{"formula": "GeSe (amorphous)", "case": "reaction Ge-Ge + CH3OH → Ge-OCH3 + H-Ge of one molecule with one Ge-Ge bond, at one 2.6 Å bond picked as typical, with the attacked Ge bonded to 3 Se and 1 Ge, and the leaving Ge to 2 Se and 1 Ge at angles of 94° and 103° to the bond, at the transition state", "xc": "r2SCAN+rVV10", "remark": "a learned potential made the glass; the attacked bond doesn't fully break", "QTAIM charge of the attacked Ge center [e]": 0.93, "net Bader charge on the departing Ge [e]": 0.56, "Bader charge on the O atom of the molecule [e]": -1.16, "Bader charge on the transferred H atom [e]": 0.14}
{"formula": "one Zn atom on a free-standing 1H-MoTe2 sheet with an O impurity on one Te site of the upper surface", "xc": "rev-vdW-DF2 on r2SCAN+rVV10 geometries", "remark": "not checked against measurements; assumes that the spin changes freely", "permeation barrier through the sheet from the upper side, relative to the adsorption site where the atom lands [eV]": 2.74, "penetration barrier from below, relative to the landing site [eV]": 2.50}
{"formula": "rock salt ZnO with Se on 2.08% of the anion sites", "case": "no applied stress or strain, modeled with a Zn48O47Se cell", "xc": "HSE06 on r2SCAN+rVV10 geometries", "remark": "not checked against measurements", "highest occupied level relative to that of the wurtzite phase, aligned at the anions [eV]": 0.06, "CBM relative to wurtzite CBM (aligned at the anions) [eV]": 0.22}
{"formula": "non-crystalline Ga-Zn oxide of metal composition Ga:Zn = 1:1", "case": "O atom (of a hydroxyl; neighbours Zn at 1.89 Å (which has 2 O), Zn at 1.97 Å (4 O); H at 0.984 Å; 0.98 Å from the defect) at interstitial H (charge -1; as a hydroxyl; nearest metals Zn at 2.3 Å, Zn at 2.4 Å, Ga at 2.6 Å, Zn at 2.9 Å and Ga at 2.9 Å)", "xc": "DFT-r2SCAN", "remark": "such values missed their lab check; a learned potential made the glass; metals trap two of the electrons; includes a lasting rearrangement of the glass", "¹⁷O NMR quadrupolar coupling parameter C_Q [MHz]": -4.65, "quadrupolar asymmetry parameter ηQ": 0.28}